Simulation summary

Within r²SCAN+U, O12TaTl2U3 [#2] is found to have a VB1–VB2 splitting in the spin channel of the VBM of 0.88 eV and a ΔE to VB top of opposite spin of 0.87 eV.